DFT results

We ran DD-RSH-CAM on Si on Ca's site in CaF2 (Fm-3m) (remark: this charge state isn't settled) and found that its nearest-neighbour Si–F distance, charge state -3 is 2.20 Å, its silicon displacement from the lattice site in the -3 charge state is 1.15 Å, its nearest-neighbour Si–F distance, charge state -4 is 2.33 Å and its silicon displacement from the lattice site in the -4 charge state is 1.15 Å.
When Si on F's site in rutile MgF2 (P42/mnm) is calculated with HSE06, the nearest-neighbour Si–F distance, charge state 0 is 1.95 Å, the silicon displacement from the lattice site in the 0 charge state is 0.77 Å, the nearest-neighbour Si–Mg distance, charge state -1 is 2.33 Å, the silicon displacement from the lattice site in the -1 charge state is 0.68 Å, the nearest-neighbour Si–Mg distance, charge state -2 is 2.39 Å and the silicon displacement from the lattice site in the -2 charge state is 1.28 Å.